First-principles data

[HSE06] Ca2PtAu5Al4 (space group Cmmm) (remark: doubtful: the cell and its end members may not have kept one structure): mixing enthalpy with respect to P6/mmm CaPt3Al2 and P6/mmm CaAu3Al2 = 7.963 meV per atom
[HSE06] Ca2Pt3Au3Al4 (space group #65) (remark: doubtful: the cell and its end members may not have kept one structure): mixing enthalpy with respect to P6/mmm CaPt3Al2 and P6/mmm CaAu3Al2 = 25.51 meV per atom